DFT results

DFT (r2SCAN) run on CsLi2P (space group Pmmn) finished: V/N = 25 Å^3/atom
r²SCAN+rVV10 run on ZnSnAsP (space group #24) finished: V/N = 24 Å^3/atom
HSE06+D3 run on GeAs (space group #12) finished: V/N = 22 Å^3/atom
r²SCAN+rVV10 run on defect chalcopyrite HgGa2Te4 finished: V/N = 32 Å^3/atom
DFT (r2SCAN) run on Li2PbSiO4 (space group #121) finished: V/N = 11 Å^3/atom
HSE06+D3 run on ZrSnO3 (space group #148) finished: V/N = 17 Å^3/atom
DFT (r2SCAN) run on Ir16Si15Sb (space group #8) finished: V/N = 14 Å^3/atom
r²SCAN+D4 run on Hg2SiO4 (space group Fddd) finished: V/N = 14 Å^3/atom